First-principles data

- uncovered (111) face of iridium, Cl atom (bonded to Ta, and to Ir of the surface; one of 4 alike) of intact adsorbed TaCl5, surface coverage 0.98 nm⁻²: PBEsol ΔSCF on r2SCAN+rVV10 geometries (remark: not checked against measurements) ΔEB(Cl 2p3/2) + Φ(adsorbate-free surface), relative to the average over 5 Cl bonded to Ta in gaseous TaCl5 -1.97 eV
- GaSb (F-43m) with a substitutional germanium concentration of 1.1×10²¹ cm⁻³ (6.25% of the gallium sublattice), ordered doping with neutral centers, lattice parameters constrained to undoped r2SCAN+rVV10 values, excluding spin-orbit coupling: TASK on r2SCAN geometries (remark: the same calculation in HSE06 missed its lab check) calculated Eg(doped) − Eg(undoped), taken between host-like band edges -0.250 eV
- monoclinic HfO2 (space group P21/c, No. 14), O–Sn defect pair (O_i–Sn_Hf), charge +1, spin 1/2, about C1 symmetry, nucleus: O with 3 Hf at 2.03 to 2.11 Å, 4.65 Å from the atom with the most spin: HSE06 hybrid DFT ¹⁷O principal hyperfine coupling constant (smallest in magnitude) -0.35 MHz, principal component of A(¹⁷O) with the second-largest magnitude -0.60 MHz, oxygen-17 hyperfine interaction tensor eigenvalue farthest from zero -7.93 MHz, core correction A1c to the ¹⁷O Fermi-contact hyperfine coupling 2.06 MHz
- HF attack on a Ge(OH)3-OGe(OH)3 cluster representing GeO2 with Ge–O bond rupture in aqueous medium, no further explicit waters, etchant at 1 mol/L, associative path: PBE0-D3(BJ)/SMD//B3LYP-D4 (remark: this method missed its lab check; the change with temperature is unreliable) lg(k/s⁻¹) per bond from Eyring theory at 80 °C and c(etchant) = 1 mol/L 3.1
- HfZrO4 (space group Pc, No. 7), N–Al defect pair (N_O–Al_Hf), polar orthorhombic phase, Hf and Zr in alternate (001) planes, charge +1, spin 1/2, on the O site with 2 Hf and 1 Zr at a mean 2.11 Å, about C1 symmetry, nucleus: O with 2 Zr at 2.03 to 2.15 Å and 1 Hf at 2.09 Å, 2.61 Å from the atom with the most spin: r2SCAN on HSE06 geometries ¹⁷O quadrupolar coupling constant CQ 1.52 MHz, local spin population from Voronoi analysis 0.032 electrons
- ZnSe (space group F-43m), cleavage on the (111) plane, cut between atomic planes 2.45 Å apart, with Zn outermost on one side and Se on the other: PBEsol on rescaled r2SCAN geometries (remark: not checked against measurements; may be of another magnetic state; may depend on the slab's thickness) relaxed W_sep (1×1 cell, total for the two surfaces) 2.36 J/m^2, rigid decohesion energy (sum over both surfaces, no relaxation) 2.47 J/m^2
- uncovered (0001) face of titanium, surface Ti atom (bonded to H and 9 Ti; level with the adsorbate-free surface's top heavy atom; one of 4 alike) beside the adsorbed product of the step H2 → H* + H* (H2 dissociates at a bond to H), surface coverage 0.84 nm⁻²: RPBE ΔSCF on r2SCAN+rVV10 geometries (remark: its lab check passed, but had no case like this; the product may have lower forms) BE(Ti 2p3/2) relative to the Fermi edge with single-line experimental calibration 453.75 eV, Ti 2p3/2 CLS relative to the substrate component 0.02 eV
- solid Zn(C8H14NO)2 (C8H14NO has SMILES CC([O-])=CC(C)=NC(C)C), molecular crystal, space group Iba2, 4 formula units per primitive cell: rev-vdW-DF2 (remark: this method missed its lab check on differences between like compounds; melting and decomposition are ignored; this method overstates metal-organics' vapor pressures, on average over tenfold; this functional's sublimation energies depend on the pseudopotentials) log₁₀(P_sat/Pa) at 25 °C -5.5, log₁₀(P_sat/Pa) at 125 °C 0.4, log₁₀(P_sat/Pa) at 175 °C 2.3, log₁₀(P_sat/Pa) at 225 °C 3.9, temperature giving 1 Torr saturation vapor pressure over the solid 442 K
- reaction TaCp(NH)* + H* → Ta(NH)* + CpH* on N-terminated ε-TaN(10-11): harmonic transition-state theory on optB88-vdW//rev-vdW-DF2 (remark: the same calculation in rev-vdW-DF2 missed its lab check on barriers; the saddle has no imaginary mode on a rigid slab; the surface itself rearranges; the saddle is only one stage's, and another may be higher; DFT didn't follow the whole path; the saddle is mainly another motion than the bond's breaking) base-10 logarithm of the per-site forward rate constant in s⁻¹ at 200 °C and unit coverages -27.3, base-10 logarithm of the per-site forward rate constant in s⁻¹ at 300 °C and unit coverages -20.3, base-10 logarithm of the per-site forward rate constant in s⁻¹ at 400 °C and unit coverages -15.4, log10 of the reverse reaction rate per site in s⁻¹ at unit coverages and 300 °C -6.6
- HfB2 (space group P6/mmm, No. 191), Si dopant on a Hf site (Si_Hf): PBEsol on r2SCAN geometries (remark: not checked against measurements; may not be converged with the cell's size) Si impurity formation energy, referenced to bulk Si and bulk Hf 6.10 eV
- wet-etch step in which aqueous H2PO4⁻ breaks the Si-O bond of the SiO2 cluster model Si(OSiH3)3-OSiH3, plus 3 explicit H2O, etchant conc. 1 M, proceeding associatively: ωB97M-V/SMD//B3LYP-D4 (remark: this method missed its lab check) Gibbs free energy of activation ΔG‡ at 25 °C for the greatest climb from the reactants or any previously reached minimum 59.7 kJ mol⁻¹, lg(k/s⁻¹) per bond from Eyring theory at 25 °C and c(etchant) = 1 mol/L 2.3, log10 of the bimolecular Eyring rate constant per bond (L mol⁻¹ s⁻¹, 25 °C, dilute limit) 2.3
- Al8SbAs7 (space group F-43m, No. 216), interstitial K (K_i), ordered alloy, chemical potentials referenced to the elemental phases: r2SCAN with HSE06 band edges (remark: a lower state may be missing; not checked against measurements) midgap formation energy 2.32 eV, most stable charge state with the Fermi level at midgap 1 e
- bare (100) face of Si0.5Ge0.5 reconstructed into a p(2×2) pattern of tilted dimers, one impact of a neutral 50 eV Ar atom, θ = 75°, impact parameters 1.37 Å to Ge at 1.4 Å below the top and 1.78 Å to Si at 0.9 Å below the top, T = 0 K, snapshot at maximum force on the projectile: r2SCAN+rVV10 on r2SCAN geometries (remark: not checked against measurements; one trajectory, not a mean) potential energy relative to the slab at rest and the projectile at infinity 5.27 eV
- ruthenium (0001) (clean starting surface, added oxygen coverage 1.3 nm⁻²), recoil ejection of Ru from the surface, single MD trajectory, 9.393 eV outward normal recoil of Ru (9 Ru-Ru, 1 Ru-O surface bonds, depth 1.09 Å below the top atom), cell area 0.76 nm², 0 K: r2SCAN molecular dynamics change in potential energy ΔU at t = 131.2 fs 7.81 eV, change in potential energy ΔU at t = 167.2 fs 8.24 eV, change in potential energy ΔU at t = 209.2 fs 8.25 eV
- the gas-phase ligand exchange Ta(N(CH3)2)5 + SiH2Cl2 → Ta(N(CH3)2)4Cl + SiH2ClN(CH3)2: ωB97M-V//ωB97X-D3(BJ) (remark: not checked against measurements) H(products) − H(reactants) at 298 K -73.9 kJ mol⁻¹, Gibbs free energy of the products relative to the reactants at 100 °C and 1 bar -89.4 kJ mol⁻¹, Gibbs free energy of the products relative to the reactants at 200 °C and 1 bar -92.2 kJ mol⁻¹, Gibbs free energy of the products relative to the reactants at 300 °C and 1 bar -94.8 kJ mol⁻¹, Gibbs free energy of the products relative to the reactants at 400 °C and 1 bar -97.2 kJ mol⁻¹
- CF3 on an a-Al2O3 surface with an OH density of 7.2 nm⁻², 0.90 intact molecules per nm²: rev-vdW-DF2//r2SCAN+rVV10 (remark: not checked against measurements; one small patch, and a learned potential made the glass; the surface is metastable, as it has a lower form) energy of adsorption, negative when adsorption is favorable -0.30 eV
- extra Pt atom in organosilicate glass (SiCOH) with CH2 as a quarter of its bridges, q = +1, ensemble mean over amorphous models, lowest-energy site in each: r2SCAN meta-GGA (remark: the glass is a bond-switching model) Bader charge of Pt -0.29 e, total spin magnetic moment 1 μ_B
- isolated In adatom on clean β-Si3N4(0001): r2SCAN+rVV10 (remark: this method missed its lab check on metal adatoms; the surface is metastable, as it has a lower form; one such structure, met by chance) E_ads relative to the isolated atom, incorporated or surface-restructured configuration -3.124 eV
- α-cristobalite SiO2(101) at a hydroxyl coverage of 4.9 nm⁻² (one OH per silanol Si), reaction In-O-H* + Ti(OMe)4 → In-O-Ti(OMe)3* + MeOH (next cycle's ligand exchange; following O-H* + InMe3 → O-InMe2* + CH4 and then O-InMe2* + H2O → O-InMe(OH)* + CH4 and then O-InMe(OH)* + H2O → O-In(OH)2* + CH4; the grafted In is bonded to one O and one OH of the surface), 1.63 nm² supercell: RPBE//r2SCAN+rVV10 (remark: r2SCAN+rVV10 missed its lab check on barriers; the starting surface has a lower form) activation energy from the adsorbed state 0.84 eV, energy of the activated complex with the isolated reactants taken as zero 0.48 eV, activation barrier for the reverse reaction, starting from the adsorbed products 0.45 eV, overall kinetic barrier (largest E_later − E_earlier over all pairs of states, counting desorption) 0.84 eV
- ZnTe (F-43m) with Al on 3.12% of the Zn sites (5.6×10²⁰ cm⁻³), periodic array of neutral dopants, at the undoped r2SCAN+rVV10 lattice, no spin-orbit coupling: HSE06 on r2SCAN geometries (remark: not checked against measurements) Ec(L) − E_CBM in the undoped host 0.396 eV, shift of the L-point conduction band valley relative to EC after doping 0.004 eV
- beta-Ga2O3 (space group C2/m), Al on Ga's site next to Mg on Ga's site, charge 0, spin 1/2, on the Ga site with 6 O at a mean 2.00 Å and the Ga site with 6 O at a mean 2.00 Å, about C1 symmetry, nucleus: Al with 6 O at 1.88 to 2.00 Å, part of the defect, 2.0 Å from the atom with the most spin: PBEsol on HSE06 geometries ²⁷Al quadrupolar coupling constant 3.11 MHz, local spin population from Voronoi analysis -0.005 electrons
- reactant complex of the gas-phase protolysis MoO2(acac)2 + HCOOH → MoO2(HCOO)(acac) + Hacac, singlet; Hacac: acetylacetone (enol), acac: acetylacetonate: ωB97X-D3(BJ) distance between the H and O atoms that become bonded in the reaction 1.74 angstrom, Mayer bond order (MBO) of the H–O bond created during the reaction 0.06
- Ga-on-Si substitution near the SiO2/polar Al0.25Ga0.75N interfaces, 2.0 Å into the amorphous SiO2 from interface 2, the N face, (000-1), of Al0.25Ga0.75N against SiO2, at a site bonded to 1 N + 3 O, Fermi level at the VBM of Al0.25Ga0.75N, against α-Ga and Si: r2SCAN meta-GGA (remark: one site in one model; not checked against measurements) ΔHf (q = 0) 4.14 eV, ΔHf (q = -1) 4.81 eV
- reaction Si2H6* → 2 SiH3* on Si-terminated tetragonal MoSi2(112) precovered with 2.4 (CH3)3CN per nm², surface cell area 1.65 nm²: harmonic transition-state theory on RPBE//rev-vdW-DF2 log10 of the reverse reaction rate per site in s⁻¹ at unit coverages and 300 °C -3.9, log₁₀ of the reaction probability per gas-surface collision at 300 °C, without blocking by the layer -26.0
- adsorbed N2H4 on an unsupported WS2 monolayer, 0.72 intact molecules per nm²: ωB97M-V//r2SCAN+rVV10 (remark: not checked against measurements) energy of adsorption, negative when adsorption is favorable -0.28 eV
- wurtzite CdS, space group P6₃mc (No. 186), doped with Ga at 1.39% of the Cd sites (2.8×10^20 cm^-3), ordered doping with neutral centers, lattice parameters constrained to undoped r2SCAN+rVV10 values, excluding spin-orbit coupling: TASK on r2SCAN geometries (remark: the same calculation in HSE06 missed its lab check) EF − EV 3.297 eV, blue shift of the absorption edge 0.587 eV, optical effective mass of the conduction electrons 0.343 m₀, unscreened Drude plasma energy 1.06 eV
- reaction of SiH2(N(CH3)2)(OH) with H2O in the gas phase to give SiH(N(CH3)2)(OH)2 and H2: transition-state theory with Eckart tunneling on CCSD(T)//ωB97X-D3(BJ) (remark: the same calculation in ωB97M-V missed its lab check on rates) log10(k∞/cm³ molecule⁻¹ s⁻¹) at 100 °C -31.9, log10(k∞/cm³ molecule⁻¹ s⁻¹) at 200 °C -28.3, log10(k∞/cm³ molecule⁻¹ s⁻¹) at 300 °C -25.8, log10(k∞/cm³ molecule⁻¹ s⁻¹) at 400 °C -24.1
- inward diffusion of H at the Si-terminated (011) surface of RhSi in the MnP structure, axes b < a < c, the most weakly bound atom of an adsorbed layer of 10.1 H atoms/nm² (8 per cell), with the others left on the surface, from its most stable site up to 2.15 Å deep to that 2.15 to 4.3 Å deep, no tunneling: BEEF-vdW + harmonic transition-state theory on rescaled rev-vdW-DF2 geometries and vibrations (remark: not checked against measurements) log₁₀(k/s⁻¹) at 200 °C 7.8, log₁₀(k/s⁻¹) at 300 °C 8.8, log₁₀(k/s⁻¹) at 400 °C 9.4
- oxygen-vacancy–hydrogen complex near the interface of an amorphous La2O3 film on amorphous SiO2, 1.6 Å into the a-SiO2 from interface 1: HSE06 hybrid DFT (remark: one site in one model; shallow levels aren't counted; the passivant doesn't stay bonded at the defect; the defect moves or rebonds away from this site; its depth differs with its charge) stable charge state at the a-La2O3 VBM 3 e, stable charge q with the Fermi energy at the amorphous La2O3 conduction-band edge -1 e
- InGaAs2, recoiling Ga atom, CuAu-ordered zinc blende structure, bonded to 4 As, 144-atom cell at 0 K, kicked about 3° off [100], 51° from pointing at a bonded neighbour, on a line that passes 1.9 Å from the As atom 4.5 Å ahead, one trajectory after a recoil of 17.2 eV: r2SCAN molecular dynamics final number of arsenic vacancies (V_As) 0.00, final number of gallium vacancies (V_Ga) 1, final number of indium vacancies (V_In) 0.00, total number of atoms left in interstitial, off-lattice or antisite positions 1, number of atoms that replaced another atom of the same element 1, final distance of the primary recoil atom from its original lattice site 5.7 angstrom
- abstraction InCl3(g) + GeH3(g) → InCl2(g) + GeH3Cl(g): transition-state theory with Eckart tunneling on PBE0-D3(BJ)//ωB97X-D3(BJ) (remark: overstated, as the saddle lies below the reactants) log10(k∞/cm³ molecule⁻¹ s⁻¹) at 100 °C -11.0, log10(k∞/cm³ molecule⁻¹ s⁻¹) at 200 °C -11.4, log10(k∞/cm³ molecule⁻¹ s⁻¹) at 300 °C -11.7, log10(k∞/cm³ molecule⁻¹ s⁻¹) at 400 °C -11.9
- bare monoclinic ZrO2(-111), Cl atom (in Cl3Ti; bonded to Ti) of the adsorbed product of the step TiCl3* → TiCl2* + Cl* (earlier: TiCl4 dissociates at its bond to Cl), coverage 0.75 per nm²: PBEsol ΔSCF on r2SCAN+rVV10 geometries (remark: its lab check passed, but had no case like this; the product may have lower forms) Cl 2p3/2 core ionization energy (relative to the vacuum level of the surface with no adsorbate, calibrated using one experimental peak) 203.79 eV